Computed values

Within HSE06@PBE, a (010)-oriented surface of monoclinic NbTaO5 (P21/m) (slab thickness = 9.6 Å) is found to have an electron affinity of 3.29 eV.

Within DFT-PBE, the (110) surface of TiSnS4 (Imma) (5.1 Å film) is found to have an electron affinity of 5.17 eV.